Calculated properties

Within r²SCAN+SOC, Ti<sub>5</sub>Ir<sub>4</sub>Al [#123] is found to have a mean atomic volume of 15 Å3/atom.

Within BEEF-vdW, Pd<sub>5</sub>Ni [#123] is found to have a mean atomic volume of 15 Å3/atom.

Within TPSS, KTl<sub>2</sub>NbSe<sub>4</sub> [#121] is found to have a computed direct band gap of 2.015 eV.

Within MACE-MPA-0 (machine-learned potential), ScMn<sub>2</sub>Si<sub>2</sub> [#139] is found to have a softest optical mode frequency at q = 0 (negative if unstable) of 154.9 cm-1.